Computed values

hydroxylated (101) face of α-cristobalite SiO2 with 4.9 OH nm⁻² present as single silanols, band of the symmetric C-H stretch of CH3 bonded to O (3 modes per cell) at the reacting site before the step O-Hf(OMe)3* → O-HfH(OMe)2* + H2C=O (earlier: Hf(OMe)4 monomer binds at O-H and loses OMe as MeOH), 1.6 nm² cell / PBEsol / mean length of the stretching bonds 1.106 Å
clean Mo(110), band of the symmetric C-H stretch of CH3 bonded to N (one mode per cell) at the reacting site after the step NMe2* → MeN=CH2* + H* (earlier: NMe2 is adsorbed alone), 1.1 nm² cell / PBEsol (remark: the product may have lower forms) / mean length of the stretching bonds 1.106 Å